Simulation summary

r²SCAN run on Al₃Zr in I4/mmm, tetragonal D0₂₃ phase, Pearson symbol tI16 (remark: not checked against measurements) finished: area-normalised bulk conductance in the ballistic limit ([11̄1̄] direction, 300 K) = 0.313 ×10¹⁵ S/m²